Computed values

According to r2SCAN+rVV10, a shorted capacitor of wurtzite Zn0.67Mg0.33O (0001) between Al-ended RhAl(001) electrodes (8 cation planes thick, ordered alloy with zigzag chains of the rarer cation, CsCl-type RhAl strained to fit the film, single domain, planes counted from the interface that the polarization points away from) (remark: not checked against measurements; the electrode is strained by up to 5.8%; an interface reacted) has a N(EF) in cation plane 1 of 0.010 per eV per cation, a N(EF) in cation plane 2 of 0.0071 per eV per cation, a N(EF) in cation plane 3 of 0.0065 per eV per cation, a N(EF) in cation plane 4 of 0.0048 per eV per cation, a N(EF) in cation plane 5 of 0.0030 per eV per cation and a N(EF) in cation plane 6 of 0.0023 per eV per cation.
According to r2SCAN+rVV10, a shorted FeCAP made of (001)-oriented Pca21 Hf0.5Zr0.5O2 and (100)-oriented, oxygen-terminated RuO2 electrodes (8 cation planes thick, ordered alloy, rutile RuO2 strained to fit the film, abrupt single-domain model, polarization counted from cubic fluorite, with 1 O removed for each outermost cation at its top interface, polarized toward the top interface, planes counted from the interface that the polarization points away from) (remark: not checked against measurements; an electrode reconstructed) has a N(EF) in cation plane 1 of 0.054 per eV per cation, a N(EF) in cation plane 2 of 0.0035 per eV per cation, a N(EF) in cation plane 3 of 0.00041 per eV per cation, a N(EF) in cation plane 4 of 2.9e-05 per eV per cation, a N(EF) in cation plane 5 of 1.5e-05 per eV per cation and a N(EF) in cation plane 6 of 0.00017 per eV per cation.
According to r2SCAN+rVV10, the short-circuited TiN(111)/wz-Al0.67Sc0.33N(0001)/TiN(111) heterostructure with each electrode terminated by its Ti plane (8 cation planes thick, ordered alloy with zigzag chains of the rarer cation, rock-salt TiN strained to fit the film, abrupt single-domain model, with 1/3 H added for each outermost cation at its top interface, polarized toward the top interface, planes counted from the interface that the polarization points away from) (remark: not checked against measurements; the electrode is strained by up to 5.6%) has a N(EF) in cation plane 1 of 0.057 per eV per cation, a N(EF) in cation plane 2 of 0.0069 per eV per cation, a N(EF) in cation plane 3 of 0.00074 per eV per cation, a N(EF) in cation plane 4 of 0.00010 per eV per cation, a N(EF) in cation plane 5 of 9.8e-05 per eV per cation and a N(EF) in cation plane 6 of 0.00071 per eV per cation.
According to r2SCAN+rVV10, a wurtzite-structured Al0.86B0.14N(0001) thin film with molybdenum-terminated MoN(0001) top and bottom electrodes shorted together (8 cation planes thick, ordered alloy with zigzag chains of the rarer cation, NiAs-type MoN strained to fit the film, single domain, planes counted from the interface that the polarization points away from) (remark: not checked against measurements; the electrode is strained by up to 6.4%; an interface reacted) has a N(EF) in cation plane 1 of 0.014 per eV per cation, a N(EF) in cation plane 2 of 0.0014 per eV per cation, a N(EF) in cation plane 3 of 0.00015 per eV per cation, a N(EF) in cation plane 4 of 2.1e-05 per eV per cation, a N(EF) in cation plane 5 of 3.8e-05 per eV per cation and a N(EF) in cation plane 6 of 0.00033 per eV per cation.